Computed values

PW6B95-D3(BJ)//ωB97X-D3(BJ) gives the gas-phase reaction CH3CH2SH + SiH(OSiH3)3 → H2 + Si(OSiH3)3(SCH2CH3) (second reactant: a molecular model of a hydride; surface modeled: silica) (remark: not checked against measurements) a ΔH of reaction at 298 K of -54.9 kJ mol⁻¹.